Calculated properties

At the r2SCAN level, Sc5AgGa2 [I4/mcm] shows an average Bader volume per Sc atom of 14.3 Å^3, an average Bader volume per Ag atom of 39.7 Å^3 and an average Bader volume per Ga atom of 29.4 Å^3.

According to r2SCAN, NiHfON [P21/m] has an average Bader volume per Ni atom of 11.3 Å^3, an average Bader volume per Hf atom of 10.2 Å^3, an average Bader volume per O atom of 8.8 Å^3 and an average Bader volume per N atom of 11.6 Å^3.

At the r2SCAN level, SrAg3Zn [P63/mmc] shows an average Bader volume per Sr atom of 19.2 Å^3, an average Bader volume per Ag atom of 25.2 Å^3 and an average Bader volume per Zn atom of 15.3 Å^3.

At the r2SCAN level, LaNiZn4 [P-6m2] shows an average Bader volume per La atom of 22.1 Å^3, an average Bader volume per Ni atom of 15.4 Å^3 and an average Bader volume per Zn atom of 16.0 Å^3.

At the r2SCAN level, CaTa2O3(PO4)2 [C2/c] shows an average Bader volume per Ca atom of 11.7 Å^3, an average Bader volume per Ta atom of 9.0 Å^3, an average Bader volume per P atom of 2.8 Å^3 and an average Bader volume per O atom of 15.6 Å^3.

According to r²SCAN+rVV10, Ra2SnTe2S2 [P21/m] has an average Bader volume per Ra atom of 31.9 Å^3, an average Bader volume per Sn atom of 20.6 Å^3, an average Bader volume per Te atom of 49.4 Å^3 and an average Bader volume per S atom of 31.9 Å^3.

According to r2SCAN, Na2Lu(CO3)2F [C2/c] has an average Bader volume per Na atom of 9.0 Å^3, an average Bader volume per Lu atom of 11.4 Å^3, an average Bader volume per C atom of 3.2 Å^3, an average Bader volume per O atom of 15.7 Å^3 and an average Bader volume per F atom of 15.5 Å^3.

At the r²SCAN+rVV10 level, Rb2DyYSe4 [P2/m] shows an average Bader volume per Rb atom of 28.0 Å^3, an average Bader volume per Dy atom of 16.6 Å^3, an average Bader volume per Y atom of 15.4 Å^3 and an average Bader volume per Se atom of 38.1 Å^3.